Calculated properties

According to ωB97M-V//ωB97X-D3(BJ), the protonolysis reaction WOCl₃F(g) + HCl(g) → WOCl₄(g) + HF(g) has an Eckart-barrier tunneling enhancement factor at the highest saddle point at 100 °C of 1.1, an Eckart-barrier tunneling enhancement factor at the highest saddle point at 200 °C of 1.1, an Eckart-barrier tunneling enhancement factor at the highest saddle point at 300 °C of 1.1 and an Eckart-barrier tunneling enhancement factor at the highest saddle point at 400 °C of 1.

At the optB88-vdW//rev-vdW-DF2 level, the elementary step *CH₃CH₂OH → *CH₃CH₂O + *H on Ir(111) in the presence of 1.9 adsorbed MeCp per nm² (1.61 nm² cell) (remark: the same calculation in rev-vdW-DF2 missed its lab check on clean surfaces' barriers; any barrier to entering the layer is left out) shows an E_a,app (from the gas-phase reactant) of -0.08 eV.